ionization of [Ru(CH3N5)(OH)(H2O)4]²⁺ in water to H⁺ and the conjugate base [Ru(CH3N5)(OH)2(H2O)3]⁺, ligand, in any protonation state: 5-aminotetrazolate by ωB97M-V/C-PCM//B3LYP-D4 with no outer waters and a literature proton hydration energy (remark: the same calculation in ωB97M-V/SMD missed its lab check) -> negative base-10 logarithm of the acid dissociation constant at 25 °C -5.3
wurtzite ZnO, Sn_Zn-Ga_Zn complex, charge +1, atom: O with 1 Ga at 1.84 Å and 2 Zn at 2.00 Å, 1.8 Å from the defect by PBEsol ΔSCF on r2SCAN geometries (remark: such values missed their lab check) -> O 1s BE shift vs. pristine crystal 0.27 eV
amorphous In-Ga-Zn oxide (In:Ga:Zn = 5:1:6), O atom (bonded to 1 In and 2 Zn at 1.92 to 2.04 Å), defect-free, quenched sample 1 by r2SCAN (remark: such values missed their lab check; a learned potential made the glass; the sign means little, as η is near 1) -> ¹⁷O C_Q -2.35 MHz, EFG asymmetry parameter η 0.93
dissociation of adsorbed CHNH2 into adsorbed CHNH and H on Ru(10-15) by rev-vdW-DF2 (remark: not checked against measurements) -> ΔEr (each adsorbed species calculated separately) -0.69 eV